{"formula": "MgAgSn2", "sg": "P4/mmm", "xc": "r²SCAN", "absorption of a small sphere in water (400 to 700 nm) [μm²/μm³]": 9.8, "absorption of a small sphere in water (700 to 1350 nm) [μm²/μm³]": 2.9}
{"formula": "NaAgCu2F8", "sg": "I-4", "xc": "HSE06", "calculated band gap [eV]": 1.16}